Calculations on MgCd2Hg2O5 (C2/m) with PBEsol (remark: doubtful: the cell and its end members may not have kept one structure) yield a mixing energy relative to MgCd4O5 and MgHg4O5 in the I4/m structure of 2.542 meV per atom.
Calculations on MgCdHg3O5 (Cm) with vdW-DF-C09 (remark: doubtful: it includes the strain energy of another functional's geometry) yield a mixing energy relative to MgCd4O5 and MgHg4O5 in the I4/m structure of -6.815 meV per atom.